DFT results

Calculations on an antiparallel-oriented AlSe bilayer (GaSe-type), AbbA-BaaB (sites lettered from the bottom, anions in capitals) with optB86b-vdW (remark: not checked against measurements) yield an interlayer C-mode frequency (rigid-layer approximation) of 14.3 cm⁻¹ and a LB mode frequency (rigid-layer approximation) of 30.4 cm⁻¹.